First-principles data

At the DFT (PBEsol) level, a neutral Sn vacancy defect (Vac_Sn) in In-Ga-Sn compound InGa2Sn (space group P4/nmm) (32-atom cell) (remark: doubtful) shows a DOS near EF (about ±0.4 eV) of 0.516 states/eV per atom.
According to r2SCAN+rVV10, a neutral Cu self-interstitial (Cu_i) in Ba-Sr-Cu compound Ba2Sr2Cu (space group P4/mmm) (30-atom cell) has a DOS near EF (about ±0.4 eV) of 1.000 states/eV per atom.
According to OFR2, ordered Sn0.125Ge0.875 (space group C2/m) has a DOS near EF (about ±0.4 eV) of 0.045 states/eV per atom.
According to hybrid DFT (HSE06), N incorporated on the C sublattice (N_C) (site 2 of 2) in hafnium titanium aluminum carbide (Hf4Ti2Al3C3) (space group C2/c) (1 in 6) has a DOS near EF (about ±0.4 eV) of 0.261 states/eV per atom.
At the SCAN level, D022 NbPd3 shows a DOS near EF (about ±0.4 eV) of 0.463 states/eV per atom.
At the hybrid DFT (HSE06) level, a neutral Hf-on-Pd antisite (Hf_Pd) in Hf-Fe-Pd compound HfFe4Pd (space group F-43m) (24-atom cell) shows a DOS near EF (about ±0.4 eV) of 0.485 states/eV per atom, an electron spin polarization in an energy window around EF of -33.60 %, a net magnetic moment of the simulation cell (spin only) of 39.18 Bohr magnetons and a largest local spin magnetic moment μ_spin of 2.915 Bohr magnetons.
According to hybrid DFT (HSE06), Fe (space group P6/mmm) has a DOS near EF (about ±0.4 eV) of 0.406 states/eV per atom, an electron spin polarization in an energy window around EF of -45.42 % and a largest local spin magnetic moment μ_spin of 3.282 Bohr magnetons. Measurements on Fe (fcc, Fm-3m) find an ordered moment of 0.7 μB (for Fe, metastable fcc phase).
According to HISS, a neutral Si vacancy (site 3 of 3) in CoSi4 (space group P3121) (30-atom cell) (remark: doubtful: the average over energy may be far from the value at the Fermi level itself, and can even change the other way) has a DOS near EF (about ±0.4 eV) of 0.174 states/eV per atom.
At the TM level, Br incorporated on the Te sublattice (Br_Te) (site 3 of 6) in BiSb3Te6 (space group C2) (1 in 18) (remark: doubtful: the cells may differ in a second way, such as a distortion that only some of them made, so their differences needn't come from the stated change) shows a DOS near EF (about ±0.4 eV) of 0.531 states/eV per atom.
At the DFT (PBEsol) level, a neutral W-on-Ta antisite (W_Ta) (next to 12 Co, 3 Ta and 1 W) in Ta-Nb-W-Co compound Ta2NbWCo8 (space group P3m1) (36-atom cell) shows a DOS near EF (about ±0.4 eV) of 1.470 states/eV per atom, a net magnetic moment of the simulation cell (spin only) of 0.000 Bohr magnetons, a largest local spin magnetic moment μ_spin of 0.000 Bohr magnetons and an electron spin polarization in an energy window around EF of -11.14 %.
According to hybrid DFT (HSE06), a neutral Nb vacancy defect (Vac_Nb) (site 4 of 5) in Ta-Nb-Rh compound TaNb14Rh (space group P4/mmm) (32-atom cell) has a DOS near EF (about ±0.4 eV) of 0.844 states/eV per atom.
According to DFT-LDA, a neutral B vacancy defect (Vac_B) in magnesium boride (MgB) (space group R-3m) (52-atom cell) has a DOS near EF (about ±0.4 eV) of 0.205 states/eV per atom.